{"compound": "cubic Ba2TaMoO6", "space_group": "Fm-3m, no. 225", "method": "r2SCAN+U", "electron density of states mass [m_e]": 1.5, "effective density of conduction states at 300 K [per cm³]": 4.5e+19, "distance to the next conduction band of its spin [eV]": 0.74, "hole mass [m_e]": 1.7, "hole density of states mass [m_e]": 3.1, "effective density of valence states at 300 K [per cm³]": 1.4e+20}
{"compound": "orthorhombic PtBi2", "space_group": "Pbca, no. 61", "method": "r2SCAN+rVV10", "states at the Fermi level [per eV per atom]": 0.23}
{"compound": "tetragonal Hf5Zn3", "space_group": "P4/mmm, no. 123", "method": "r2SCAN meta-GGA", "states at Fermi level with spin-orbit coupling [per eV per atom]": 0.59, "cohesive energy with spin-orbit coupling [eV/atom]": 4.53}
{"compound": "hexagonal WMo3Te4S4", "space_group": "P-6m2, no. 187", "method": "HSE06 hybrid DFT", "theoretical band gap with spin-orbit coupling [eV]": 0.00}
{"compound": "tetragonal Ti2TaFe3", "space_group": "P4/mmm, no. 123", "method": "r2SCAN meta-GGA", "remark": "metallic, and in good metals electrons carry most of the heat", "bulk over shear modulus": 1.89, "longitudinal sound speed [km/s]": 5.54, "transverse sound speed [km/s]": 3.08, "mean sound speed [km/s]": 3.43, "Debye temperature [K]": 429, "minimum lattice thermal conductivity [W/(m K)]": 1.1}
{"compound": "orthorhombic Sc2Ni3Pt3", "space_group": "Pmmm, no. 47", "method": "r2SCAN meta-GGA", "states at the Fermi level [per eV per atom]": 0.53}
{"compound": "orthorhombic HfRuRhZn", "space_group": "Pmmm, no. 47", "method": "r2SCAN meta-GGA", "elastic constant (C44) [GPa]": 97.8, "elastic constant (C55) [GPa]": 107, "elastic constant (C66) [GPa]": 95.9}
{"compound": "tetragonal SrCa2InN", "space_group": "P4/mmm, no. 123", "method": "r2SCAN+rVV10", "states at the Fermi level [per eV per atom]": 0.44}
{"compound": "orthorhombic Ca3SbAs", "space_group": "Cmce, no. 64", "method": "r2SCAN+rVV10", "quadrupole coupling size (As) [MHz]": 41.7, "highest NQR line (As) [MHz]": 22.0}
{"compound": "C3H10N2O5", "space_group": "Pna21", "method": "r2SCAN+rVV10 shifted to the HSE06 gap", "refractive index at long wavelengths": 1.58, "electronic permittivity": 2.49, "refractive index at 589 nm": 1.59, "birefringence at long wavelengths": 0.136, "birefringence at 589 nm": 0.143, "Abbe number": 60}
{"compound": "orthorhombic CaZrO3", "space_group": "Pbam, no. 55", "experiment": "CaZrO3 (GdFeO3-type perovskite, Pnma): bulk modulus = 154 GPa (isothermal, from high-pressure compression)", "method": "r2SCAN meta-GGA", "gap slope with pressure [meV/GPa]": 21.1, "theoretical gap slope with log volume [eV]": -3.42, "theoretical least direct gap slope with log volume [eV]": -3.47, "hydrostatic bulk modulus [GPa]": 162}
{"compound": "monoclinic Pb3In2Cl8", "space_group": "C2/m, no. 12", "method": "r2SCAN+rVV10", "electrons per atom (filled shells, Pb 6s)": 2.0, "band centre from the valence band top (filled shells, Pb 6s) [eV]": -6.92, "electrons per atom (filled shells, Pb 6p)": 1.2, "electrons per atom (filled shells, In 5s)": 1.9, "band centre from the valence band top (filled shells, In 5s) [eV]": -2.22, "electrons per atom (filled shells, In 5p)": 0.8}